According to PBEsol + SOC, Hf2NbTe2 (space group I4/mmm, #139) has a plasma energy of 3.5 eV, a root mean square Fermi speed of 0.49 ×10⁶ m/s, a coupling weighted logarithmic mean phonon energy of 14 meV, a coupling weighted root mean square phonon energy of 16 meV, a lambda times mean square phonon energy of 89 meV² and a phonon energy below which half of lambda lies of 16 meV.